r2SCAN+U predicts that the (2 0 -3) surface plane of MnTi2O6 [C2/m, monoclinic] (on: cation) has an adsorption energy of H2O on a metal or metalloid ion of -1.09 eV, an adsorption energy of NH3 on a metal or metalloid ion of -1.59 eV and an adsorption energy of H2O on a metal or metalloid ion less that of NH3 of 0.50 eV.
r2SCAN+U gives the (0 1 0) surface plane of Mg3RuW4O16 [P-1, triclinic] an adsorption energy of H2O on a metal or metalloid ion of -1.35 eV, an adsorption energy of CO on a metal or metalloid ion of -2.75 eV and an adsorption energy of CO on a metal or metalloid ion less that of H2O of -1.40 eV.
r²SCAN gives the (1 0 0) surface plane of SrNb2O6 (strontium metaniobate) [Amm2, orthorhombic] (on: cation) an adsorption energy of H2O on a metal or metalloid ion of -1.54 eV, an adsorption energy of NH3 on a metal or metalloid ion of -1.75 eV and an adsorption energy of H2O on a metal or metalloid ion less that of NH3 of 0.21 eV.
r²SCAN gives the (1 0 1) surface plane of MnTi7O16 [Pmm2, orthorhombic] an adsorption energy of H2O on a metal or metalloid ion of -0.96 eV, an adsorption energy of NH3 on a metal or metalloid ion of -1.46 eV and an adsorption energy of H2O on a metal or metalloid ion less that of NH3 of 0.50 eV.